HSE06-D3(BJ)//r²SCAN+rVV10 predicts that the reaction Al* + 3 F* + NH3(g) → AlF2(NH2)(g) + HF(g) at the added Al atom (originally bonded to 5 F) on α-AlF3(01-12) with one added AlF3 unit (1.92 nm² cell) (remark: r2SCAN+rVV10 missed its lab check on which materials etch) has an overall reaction energy, normalized per atom removed of 3.99 eV.
rev-vdW-DF2//r²SCAN+rVV10 gives the reaction Zr* + 4 F* + 2 CO(g) → Zr vacancy + ZrF4(CO)2(g) at a top Zr atom (originally bonded to 6 F; already out on the surface, 6.4 Å from its lattice site) on fluorinated m-ZrO2(-111) with 18.0 F/nm² (surface: rebuilt, cell area: 1.33 nm²) (remark: not checked against measurements; the surface has many rebuilt forms, and lower ones may exist; the surface is metastable, as it has a lower form) an overall reaction energy, normalized per atom removed of 1.53 eV.
RPBE//r²SCAN+rVV10 predicts that the etch reaction SnF4(s) + N2H4(g) → SnF4(N2H4)(g) of SnF4 (bulk) in I4/mmm (remark: only r2SCAN+rVV10 has a lab check's verdict) has an overall reaction energy, normalized per atom removed of -0.65 eV.